{"formula": "AlLiRb₂F₆", "sg": "P3̄m1", "xc": "SevenNet-l3i5 (machine-learned potential)", "min. optical phonon freq. at Γ (imag. as negative) [cm⁻¹]": 23.14}
{"formula": "MoWSe₂Te₂", "sg": "Cm", "xc": "rVV10", "min. optical phonon freq. at Γ (imag. as negative) [cm⁻¹]": 78.42}
{"formula": "Ni2AuCu8", "sg": "C2/m", "xc": "DFT-PBEsol", "min. optical phonon freq. at Γ (imag. as negative) [cm⁻¹]": 100.8}
{"formula": "Zn₃HgS₃Se", "sg": "R3m", "xc": "PET-MAD-S 1.6+D3(BJ) (machine-learned potential)", "min. optical phonon freq. at Γ (imag. as negative) [cm⁻¹]": 26.03}
{"formula": "aluminum thiophosphate", "sg": "C2/m", "xc": "rVV10", "min. optical phonon freq. at Γ (imag. as negative) [cm⁻¹]": 78.74}
{"formula": "PdCo₆Fe", "sg": "P3m1", "xc": "DFT-PBEsol", "min. optical phonon freq. at Γ (imag. as negative) [cm⁻¹]": 37.97}
{"formula": "Rh₂SrSiGe", "sg": "P4/nmm", "xc": "DFT-PBEsol", "min. optical phonon freq. at Γ (imag. as negative) [cm⁻¹]": 77.45}
{"formula": "CoLaSrH₆", "sg": "F4̄3m", "xc": "DFT-PBEsol", "min. optical phonon freq. at Γ (imag. as negative) [cm⁻¹]": 136.4}
{"formula": "W₆Ta₅Hf", "sg": "Immm", "xc": "DFT-PBEsol", "min. optical phonon freq. at Γ (imag. as negative) [cm⁻¹]": 107.3}
{"formula": "Fe4CoPdNi2", "sg": "I4mm", "xc": "PET-OMat-S (machine-learned potential)", "min. optical phonon freq. at Γ (imag. as negative) [cm⁻¹]": 122.3}
{"formula": "Pd₃Co₃Fe", "sg": "Imm2", "xc": "DFT-PBEsol", "min. optical phonon freq. at Γ (imag. as negative) [cm⁻¹]": 74.88}
{"formula": "GaIn₄P₄As", "sg": "I4̄m2", "xc": "DFT-PBEsol", "min. optical phonon freq. at Γ (imag. as negative) [cm⁻¹]": 45.79}